MnPdAl2 (P4/mmm)
functional: MACE-MPA-0 (machine-learned potential)
remark: doubtful: it relaxed to a cell whose proportions differ from the given one's by over 8%
polycrystalline shear modulus in the Voigt-Reuss-Hill approximation: 54.36 GPa
aggregate Young's modulus Y (VRH): 140.4 GPa
elastic stiffness constant C11: 200.3 GPa
elastic stiffness constant C12: 104.6 GPa
elastic stiffness constant C13: 102.8 GPa
elastic stiffness constant C33: 100.4 GPa

CoPdB₂ (P2₁/c), superlattice with 2/2 periodicity
functional: PET-OMat-S (machine-learned potential)
polycrystalline shear modulus in the Voigt-Reuss-Hill approximation: 66.71 GPa
aggregate Young's modulus Y (VRH): 183.9 GPa
VRH Poisson's ratio: 0.378
longitudinal acoustic velocity (polycrystalline average): 6.341 km/s
polycrystalline shear wave velocity: 2.808 km/s
Debye temperature from elastic wave velocities: 450.7 K